Simulation summary

| Formula | Space group | Functional | Result |
|---|---|---|---|
| ScInSe$_2$ | R$\bar{3}$m | r2SCAN with spin–orbit coupling | energy separation of the spin-split valence bands 0.00 meV; linear spin-splitting coefficient for holes 0.00 eV Å; spin splitting Δ$_{CB}$ 0.00 meV; conduction-band spin-splitting coefficient α 0.00 eV Å |
| CsTb$_2$Ag$_3$Se$_5$ | Cmcm | r2SCAN+rVV10 | effective mass of holes in the a direction 0.24 mₑ; effective mass of holes in the c direction 0.97 mₑ; effective hole mass parallel to b 1.9 mₑ |
| YTeF | P4/nmm | r2SCAN | energy offset between the first and second valence bands 0.00 eV |
| LaPdSb | F$\bar{4}$3m | r2SCAN+rVV10 | bulk-to-shear modulus ratio 2.38; speed of longitudinal sound waves 4.17 km s⁻¹; shear wave velocity 2.16 km s⁻¹; Debye sound velocity v$_D$ 2.42 km s⁻¹; Debye temperature θ$_D$ 243 K; amorphous limit of the lattice thermal conductivity 0.54 W/m-K |
| Cu3Ag | C2/c | r2SCAN | avg. Bader vol. (Cu) 12.1 Å3; avg. Bader vol. (Ag) 15.5 Å3 |
| Y4GeSe3 | Cmmm | r2SCAN | mean net atomic charge of Y from Bader analysis 1.73 e; mean net atomic charge of Ge from Bader analysis -2.20 e; mean net atomic charge of Se from Bader analysis -1.58 e |
| ordered EuCd$_{0.5}$Zn$_{0.5}$ | P4/mmm | r2SCAN | zinc electric field gradient (V$_{zz}$) 0.30 ×10²¹ V/m²; Zn quadrupolar asymmetry parameter η$_Q$ 0.00; magnitude of the Zn quadrupole coupling constant 0.873 MHz; maximum zinc nuclear quadrupole resonance (NQR) frequency 0.262 MHz |
| CsLi$_3$Np$_2$S$_6$ | C2/m | r2SCAN+rVV10 | heat of formation -1.63 eV atom⁻¹ |
| CH$_6$Cl$_5$Hg$_2$N$_3$ | C222$_1$ | r2SCAN+rVV10 | heat of formation -0.62 eV atom⁻¹ |
| SrLa$_5$P$_6$ | C2/m | r2SCAN+rVV10 | mean net atomic charge of Sr from Bader analysis 1.43 e; mean net atomic charge of La from Bader analysis 1.71 e; mean net atomic charge of P from Bader analysis -1.66 e |
| Cs$_2$LiHfSb$_2$ | Ibam | r2SCAN+rVV10 | per-atom electron population of the occupied Sb(5p) states 4.3; Sb 5p-band center vs. VBM (occupied states) -2.25 eV |
| Rh$_3$In$_2$Sn | P$\bar{3}$m1 | r2SCAN | per-atom electron population of the occupied Rh(4d) states 8.5; occupied Rh 4d band center relative to the Fermi level -2.72 eV; per-atom electron population of the occupied In(5s) states 1.0; occupied In 5s band center relative to the Fermi level -7.19 eV; per-atom electron population of the occupied In(5p) states 2.0; occupied In 5p band center relative to the Fermi level -4.47 eV |
| Ba$_2$YInSe$_5$ | Cmc2$_1$ | r2SCAN+rVV10 | DOS effective mass m$_d$* of the conduction band 0.28 mₑ; effective density of states for electrons at T = 300 K 3.6e+18 cm^-3; energy difference between the first and second conduction bands 0.52 eV; m$_h$* 1.0 mₑ; valence band DOS mass 1.3 mₑ; VB effective density of states at 300 K 3.6e+19 cm^-3 |
| YCu$_4$Ag | F$\bar{4}$3m | r2SCAN | mean net atomic charge of Y from Bader analysis 1.68 e; mean net atomic charge of Cu from Bader analysis -0.31 e; mean net atomic charge of Ag from Bader analysis -0.43 e |
| TcAlGe | I4mm | r2SCAN | bulk-to-shear modulus ratio 1.26; speed of longitudinal sound waves 7.09 km s⁻¹; shear wave velocity 4.40 km s⁻¹; Debye sound velocity v$_D$ 4.85 km s⁻¹; Debye temperature θ$_D$ 597 K; amorphous limit of the lattice thermal conductivity 1.5 W/m-K |
| Mg$_3$In$_2$Sn$_4$ | C2/m | r2SCAN | optical absorption per unit volume of a small spherical particle in water between 400 and 700 nm 5.5 μm²/μm³; optical absorption per unit volume of a small spherical particle in water between 700 and 1350 nm 1.6 μm²/μm³ |
| TiAsSe$_4$ | C2/m | r2SCAN+rVV10 | heat of formation -0.64 eV atom⁻¹ |
| Ca$_2$CuAuN | P2$_1$/m | r2SCAN | real permittivity ε′ at 633 nm 7.0; absorptive part ε$_2$ of the complex permittivity for 633 nm light 9.6 |
| HfGa$_3$ | I4/mmm | r2SCAN | hafnium 5d density of states at the Fermi energy per eV per hafnium atom 0.42; gallium 4s density of states at the Fermi energy per eV per gallium atom 0.042; gallium 4p density of states at the Fermi energy per eV per gallium atom 0.11 |
| Sc$_2$CuGa$_3$ | Pmm2 | r2SCAN | plasma energy ħω_p 4.52 eV; RMS Fermi velocity 4.69 ×10⁵ m/s; bulk resistivity × electron mean free path 12.7 ×10⁻¹⁶ Ω m²; ω$_p$,min 3.96 eV; largest intraband plasma frequency 5.45 eV; ρ$_{0λ}$ along the best axis 9.07 ×10⁻¹⁶ Ω m² |
| Sc$_3$PdAl$_{12}$ | P4/mmm | r2SCAN | plasma energy ħω_p 4.33 eV; RMS Fermi velocity 6.64 ×10⁵ m/s; bulk resistivity × electron mean free path 18.9 ×10⁻¹⁶ Ω m²; ω$_p$,min 3.07 eV; largest intraband plasma frequency 4.84 eV; ρ$_{0λ}$ along the best axis 15.6 ×10⁻¹⁶ Ω m² |
| Ni2Pt4Cu3 | C2/m | r2SCAN | avg. Bader vol. (Ni) 10.2 Å3; avg. Bader vol. (Pt) 16.7 Å3; avg. Bader vol. (Cu) 10.3 Å3 |
| CoNiPd$_3$ | P2$_1$/m | r2SCAN | distance between the nearest cobalt and nickel atoms 2.51 Å; distance between the nearest nickel and palladium atoms 2.53 Å; distance between the nearest cobalt and palladium atoms 2.58 Å |
| BaCu$_2$GeS$_4$ | I222 | r2SCAN | per-atom electron population of the occupied Ge(4p) states 2.2; per-atom electron population of the occupied S(3p) states 4.9; S 3p-band center vs. VBM (occupied states) -3.76 eV |